We ran r²SCAN+rVV10 on PbTe<sub>2</sub> in No. 140 and found that its minimum Te–Te interatomic distance is 2.77 Å and its nearest-neighbour bond length d(Pb–Te) is 3.38 Å.
When B<sub>2</sub>Pb<sub>2</sub>S<sub>5</sub> in No. 92 is calculated with DFT-r2SCAN, the nearest-neighbour bond length d(B–S) is 1.91 Å and the nearest-neighbour bond length d(Pb–S) is 2.78 Å.
When Li4Ba2InBi3 in P-4m2 is calculated with r²SCAN+rVV10, the nearest-neighbour bond length d(Li–Bi) is 2.74 Å, the nearest-neighbour bond length d(Li–In) is 2.90 Å and the nearest-neighbour bond length d(Ba–Bi) is 3.63 Å.
We ran DFT-r2SCAN on HfZr2Fe9 in R-3m and found that its minimum Fe–Fe interatomic distance is 2.44 Å, its nearest-neighbour bond length d(Zr–Fe) is 2.85 Å and its nearest-neighbour bond length d(Hf–Fe) is 2.86 Å.
We ran DFT-r2SCAN on Al<sub>4</sub>La<sub>5</sub>Zn in No. 123 and found that its nearest-neighbour bond length d(La–Zn) is 3.27 Å and its nearest-neighbour bond length d(La–Al) is 3.29 Å.
When Eu<sub>2</sub>O<sub>6</sub>TaYb in No. 12 is calculated with DFT-r2SCAN, the nearest-neighbour bond length d(Ta–O) is 1.99 Å, the nearest-neighbour bond length d(Yb–O) is 2.23 Å and the nearest-neighbour bond length d(Eu–O) is 2.43 Å.
We ran r²SCAN+rVV10 on HSe<sub>2</sub>V in No. 160 and found that its nearest-neighbour bond length d(V–H) is 1.87 Å, its nearest-neighbour bond length d(H–Se) is 2.51 Å and its nearest-neighbour bond length d(V–Se) is 2.51 Å.
We ran DFT-r2SCAN on BaGa<sub>2</sub>Mg<sub>2</sub>Sr<sub>2</sub> in No. 166 and found that its nearest-neighbour bond length d(Mg–Ga) is 2.88 Å, its nearest-neighbour bond length d(Sr–Ga) is 3.29 Å and its nearest-neighbour bond length d(Ba–Mg) is 3.73 Å.
When In<sub>2</sub>YZn in No. 123 is calculated with DFT-r2SCAN, the minimum In–In interatomic distance is 3.16 Å and the nearest-neighbour bond length d(Y–Zn) is 3.16 Å.
When AlFeRh<sub>2</sub> in No. 123 is calculated with DFT-r2SCAN, the nearest-neighbour bond length d(Rh–Al) is 2.58 Å and the nearest-neighbour bond length d(Rh–Fe) is 2.59 Å.
We ran DFT-r2SCAN on CoDyGe in No. 62 and found that its nearest-neighbour bond length d(Co–Ge) is 2.45 Å and its nearest-neighbour bond length d(Dy–Co) is 2.85 Å.
When Ca<sub>2</sub>KO<sub>6</sub>Pu in No. 146 is calculated with DFT-r2SCAN, the nearest-neighbour bond length d(Pu–O) is 1.99 Å, the nearest-neighbour bond length d(Ca–O) is 2.29 Å and the nearest-neighbour bond length d(K–O) is 2.54 Å.
We ran DFT-r2SCAN on La<sub>3</sub>O<sub>4</sub>Se<sub>3</sub>Yb in No. 38 and found that its nearest-neighbour bond length d(Yb–O) is 2.25 Å, its nearest-neighbour bond length d(La–O) is 2.32 Å and its minimum Se–Se interatomic distance is 2.45 Å.
We ran DFT-r2SCAN on SrZnSbH in P4/nmm and found that its nearest-neighbour bond length d(Sr–H) is 2.51 Å and its nearest-neighbour bond length d(Zn–Sb) is 2.74 Å.
When Cl<sub>5</sub>Mn<sub>3</sub>O in No. 2 is calculated with r²SCAN+U+rVV10, the nearest-neighbour bond length d(Mn–O) is 1.94 Å and the nearest-neighbour bond length d(Mn–Cl) is 2.42 Å.
We ran r²SCAN+rVV10 on Cl<sub>2</sub>Cs<sub>2</sub>F<sub>2</sub>Pd in No. 65 and found that its nearest-neighbour bond length d(Pd–F) is 1.98 Å, its nearest-neighbour bond length d(Pd–Cl) is 2.31 Å and its nearest-neighbour bond length d(Cs–F) is 3.04 Å.
We ran DFT-r2SCAN on CrFe<sub>2</sub>Pd<sub>6</sub> in No. 69 and found that its nearest-neighbour bond length d(Fe–Pd) is 2.60 Å and its nearest-neighbour bond length d(Cr–Pd) is 2.63 Å.
When In<sub>4</sub>RhY in No. 63 is calculated with DFT-r2SCAN, the nearest-neighbour bond length d(Rh–In) is 2.65 Å, the minimum In–In interatomic distance is 2.98 Å and the nearest-neighbour bond length d(Y–In) is 3.22 Å.
We ran DFT-r2SCAN on Mn<sub>2</sub>P<sub>2</sub>Ra in No. 139 and found that its nearest-neighbour bond length d(Mn–P) is 2.45 Å and its nearest-neighbour bond length d(Ra–P) is 3.50 Å.
When Co<sub>5</sub>Ge in No. 65 is calculated with DFT-r2SCAN, the minimum Co–Co interatomic distance is 2.43 Å and the nearest-neighbour bond length d(Co–Ge) is 2.54 Å.
When C9H3N3 in P21 is calculated with r²SCAN+rVV10, the nearest-neighbour bond length d(C–H) is 1.08 Å, the nearest-neighbour bond length d(C–N) is 1.15 Å and the minimum C–C interatomic distance is 1.40 Å.
When Bi<sub>2</sub>S<sub>4</sub>Sn in No. 62 is calculated with r²SCAN+rVV10, the nearest-neighbour bond length d(Sn–S) is 2.65 Å and the nearest-neighbour bond length d(Bi–S) is 2.69 Å.
We ran DFT-r2SCAN on CuF<sub>9</sub>K<sub>3</sub>Pd<sub>2</sub> in No. 12 and found that its nearest-neighbour bond length d(Cu–F) is 1.92 Å, its nearest-neighbour bond length d(Pd–F) is 2.12 Å and its nearest-neighbour bond length d(K–F) is 2.80 Å.
We ran DFT-r2SCAN on AgLa<sub>8</sub>Rh<sub>5</sub> in No. 82 and found that its nearest-neighbour bond length d(La–Rh) is 2.77 Å and its nearest-neighbour bond length d(La–Ag) is 3.04 Å.